Simulation summary

LDA gives Br1 In1 Li1 P1 [R3m] (remark: doubtful: it includes the strain energy of another functional's geometry) a ΔH$_f$ of -0.79 eV atom⁻¹.

MACE-MPA-0 (machine-learned potential) gives Ru2GeSi [P21/m] a K$_0$ of 194 GPa.

r²SCAN predicts that ordered SrHf$_{0.5}$Ti$_{0.5}$O$_3$ [Pmm2] has a unit cell dimension a of 4.026 angstrom, a lattice constant b of 7.971 angstrom, a lattice parameter c of 4.057 angstrom, a ρ of 6.346 g cm⁻³, an avg. NN distance r$_{NN}$ of 2.103 angstrom and a shortest bond length from Sr to its first coordination sphere of 2.713 angstrom.

r²SCAN gives zirconium cobalt germanide (Zr$_4$Co$_7$Ge$_6$) [Im-3m] (under uniaxial strain of +1% in the [001] direction) a cell volume per atom of 14.2 Å³/atom.

PBE predicts that As1 Br1 Mg2 [R-3m] has a ρ of 3.618 g cm⁻³, an avg. NN distance r$_{NN}$ of 2.762 angstrom, a unit cell dimension a of 4.048 angstrom, a lattice parameter c of 19.74 angstrom and a mean distance between the arsenic site and the 6 closest atoms of 2.647 angstrom.

LDA gives lead cadmium selenide (PbCd$_5$Se$_6$) [P3m1] a computed direct band gap of 0.574 eV.

SevenNet-l3i5 (machine-learned potential) gives Ba1 Co1 Ni1 O5 Sr1 [Pmmm] (-4.5% biaxial strain parallel to (100)) a ΔE vs. the undeformed cell of 31.16 meV per atom and an average in-plane normal stress (+ tensile, − compressive) of -8.373 GPa.

PBEsol+SOC predicts that the Nb-Mo compound NbMo$_2$ [P-3m1] has a density of states N(E) averaged over approximately E$_F$ ± 0.2 eV of 0.856 states/eV per atom and a mean carrier speed at the Fermi energy of 5.898 10⁵ m/s.

r2SCAN+D3(BJ) gives CdHgTe2 [P-4m2] a K$_0$ of 43 GPa.

PBEsol predicts that SiGe2C [P-4m2] (+1.5% uniaxial strain along [100]) has a cell volume per atom of 16.5 Å³/atom.

RPBE predicts that CuPt-ordered InGaP2 [R3m] (at 1.5 GPa) has a cell volume per atom of 23.8 Å³/atom.

PBEsol gives vanadium indium carbide (V$_2$InC) [P6$_3$/mmc] (-3% biaxial strain parallel to (0001)) a cell volume per atom of 12.4 Å³/atom.

PBEsol predicts that manganese gallium boride (Mn$_2$GaB$_2$) [Cmmm] has a density of states N(E) averaged over approximately E$_F$ ± 0.2 eV of 0.608 states/eV per atom, a near-E$_F$ spin polarization of 29.97 % and a highest spin moment of any atom of 0.394 μB.

revPBE gives the Fe-Co-Mn compound Fe$_3$Co$_2$Mn [P-3m1] (+0.5% biaxial strain parallel to (0001)) a density of states N(E) averaged over approximately E$_F$ ± 0.2 eV of 0.860 states/eV per atom, a near-E$_F$ spin polarization of 40.03 % and a highest spin moment of any atom of 2.606 μB.

CHGNet 0.3.0 (machine-learned potential) gives As1 Ga3 O12 P2 [C2] (+1.6% biaxial strain parallel to (001)) a ΔE vs. the undeformed cell of 0.646 meV per atom and an average in-plane normal stress (+ tensile, − compressive) of 0.418 GPa.

MACE-MPA-0 (machine-learned potential) predicts that ordered MgS$_{0.5}$Se$_{0.5}$ [Cm] has a ΔH$_f$ of -1.34 eV atom⁻¹.